Task: estimate the r²SCAN result for Ta_i migration in V2AlC (P6_3/mmc).
Answer: m_Ta, lowest-energy state 0 μB, relaxation volume Ω_rel of the lowest-energy state 20.5 Å3, nearest tantalum-carbon separation in the lowest-energy state 2.11 Å and nearest tantalum-aluminum separation in the lowest-energy state 2.74 Å